Calculated properties

r²SCAN predicts that ordered Cs0.5Rb0.5InCl3 (Cm, monoclinic) has an average volume per atom of 37.2 Å^3/atom. SOGGA11 gives K2HgSe2 (I4/mmm, tetragonal) a harmonic mean of the directional hole effective masses of 1.361 m_e. GFN1-xTB (tight binding) predicts that CuPt-ordered In0.5Al0.5P (-3% biaxial strain parallel to (0001)) has an average volume per atom of 22.9 Å^3/atom. HSE06+D3 predicts that HgGaSeI (P3m1, trigonal) has an a-axis length of 3.934 angstrom, a c of 8.998 angstrom, a ρ of 6.558 g/cm^3, an average nearest-neighbor distance of 2.617 angstrom and an avg. distance from Se to its 3 NNs of 2.512 angstrom. LDA predicts that BiIn3Se6 (Pm, monoclinic) has an average volume per atom of 24.9 Å^3/atom. GGA-PBEsol gives RhCu (I41/amd) a formation energy of 0.09 eV per atom. r2SCAN+D4 predicts that ordered CuAl0.5Ga0.5SeTe (C2, monoclinic) (remark: doubtful) has a ⟨ε_∞⟩ of 9.153 and a polarization-averaged long-wavelength refractive index of 3.025. r2SCANh gives ordered Ga0.75Al0.25Sb0.25As0.75 (P3m1, trigonal) an average volume per atom of 24.1 Å^3/atom. SevenNet-0 (machine-learned potential) gives In2Sc5TiAg4 (I4/mmm) (remark: doubtful: it relaxed to a cell whose proportions differ from the given one's by over 8%) an average volume per atom of 20.8 Å^3/atom. r²SCAN predicts that Zr2CuGe (P4/mmm) (on the lattice of Ti2CuGe) (remark: doubtful) has a mean Fermi velocity ⟨v_F⟩ of 3.918 10⁵ m/s. GGA-PBEsol predicts that Mg7S2Se3Te2 (R3m, rhombohedral) (-1% biaxial strain parallel to (0001)) has an energy relative to the unstrained structure of 1.358 meV atom⁻¹ and a mean in-plane stress (negative in compression) of -0.815 GPa. PET-OMAD-S (machine-learned potential) predicts that Sc6Sb2PS3 (C2/m, monoclinic) has an average volume per atom of 19.7 Å^3/atom. GGA-PBEsol predicts that Na2SrSiO4 (I-42m, tetragonal) has an average volume per atom of 13.1 Å^3/atom. PBEsol+D3(BJ) gives CaLa2Zn (P4/mmm, tetragonal) (-1.6% biaxial strain parallel to (100)) a theoretical E_gap of 0.00 eV. GGA-PBEsol gives HfZrMoIr (F-43m, cubic) an average volume per atom of 17.3 Å^3/atom. optB88-vdW predicts that InSiP (R3m) (remark: doubtful: it includes the strain energy of another functional's geometry) has a formation energy of -0.08 eV per atom. GGA-PBEsol gives Ta4Nb3W (P4/mmm, tetragonal) a second-order elastic constant C33 of 299.0 GPa, a second-order elastic constant C44 of 56.05 GPa, a ν_VRH of 0.373, a polycrystalline longitudinal sound velocity of 4.492 km/s, a speed of sound (shear waves, polycrystal) of 2.023 km/s and a Θ_D (elastic) of 262.6 K. MACE-MPA-0+D3(BJ) (machine-learned potential) predicts that LiSr2AgO4 (P4/mmm, tetragonal) ([001] axis strained uniaxially by +1.5%) has an energy relative to the unstrained structure of 1.509 meV atom⁻¹ and a σ_uniaxial (tensile > 0) of 2.285 GPa. MS0 gives NbMo3 (Fm-3m, cubic) a theoretical E_gap of 0.00 eV. HSE predicts that Ca2BiBr (R-3m, rhombohedral) ([0001] axis strained uniaxially by +1%) has an a-axis length of 4.631 angstrom, a c of 21.74 angstrom, a ρ of 4.554 g/cm^3, an average nearest-neighbor distance of 3.177 angstrom, a shortest Bi nearest-neighbour distance of 3.120 angstrom and a maximum distance from Bi to its first-shell neighbors of 3.120 angstrom. r²SCAN gives CrB-type YGe ([100] axis strained uniaxially by -1.2%) a density of states N(E) averaged over approximately E_F ± 0.2 eV of 0.472 states/eV per atom, a mean Fermi velocity ⟨v_F⟩ of 4.837 10⁵ m/s, an energy relative to the unstrained structure of 1.205 meV atom⁻¹ and a σ_uniaxial (tensile > 0) of -1.473 GPa. PET-OMat-S (machine-learned potential) gives ordered Hf0.5Ti1.5TaN3 (P-6m2, hexagonal) an average volume per atom of 10.3 Å^3/atom. r²SCAN gives SiO2 (C2221) (+2.4% shear strain between [100] and [010]) an energy relative to the unstrained structure of 0.441 meV atom⁻¹ and a stress in shear of 0.416 GPa. GGA-PBEsol gives SrLi2SiTe4 (I222) an effective mass of electrons of 0.31 m_e.